Calculations on Pr8CoV3O16(AsO4)4 [I-42m] with DFT-r2SCAN yield a mass per unit volume of 5.06 g/cm³.
Calculations on Heusler Co2FeSn [Fm-3m] with DFT-r2SCAN yield a bulk elastic modulus of 182 GPa.
With r²SCAN+rVV10, we obtain for CoRhAl2 [Fm-3m] a mass per unit volume of 7.24 g/cm³, a cohesive energy per atom of 5.40 eV atom⁻¹ and a DOS at the Fermi level of 0.243 per eV per atom.
Calculations on In4SbAsP2 [I-42m] with DFT-r2SCAN yield a r2SCAN electronic dielectric constant of 12.08.